With r2SCAN ΔSCF on r2SCAN+rVV10 geometries, we obtain for a surface Zn atom (bonded to H and 3 O; 0.9 Å below the adsorbate-free surface's top heavy atom) beside intact adsorbed SiHCl3 on pristine am-InGaZnO4 surface (surface coverage 0.86 nm⁻²) (remark: its lab check passed, but had no case like this; one small patch, and a learned potential made the glass; partly dissociated, with a bond stretched by over 18%; its calibration, in a metal, may not carry over; at best metastable, as a reacted form is lower) a Zn 2p3/2 BE (vs. E_vac of the adsorbate-free surface, one-point calibration to experiment) of 1028.45 eV.